PET-OMat-S (machine-learned potential) predicts that Ba2ZnCd (P4/mmm) has a Hill-averaged shear modulus GH of 14.21 GPa, a Hill Young's modulus EH of 34.77 GPa, a C11 of 40.75 GPa, a C12 of 8.87 GPa, a C13 of 13.02 GPa and a C33 of 37.31 GPa.
PET-OMat-S (machine-learned potential) gives LiCdSb (P6_3mc) a Hill-averaged shear modulus GH of 14.44 GPa, a Hill Young's modulus EH of 36.72 GPa, a C11 of 59.70 GPa, a C12 of 31.88 GPa, a C13 of 7.76 GPa and a C33 of 40.29 GPa.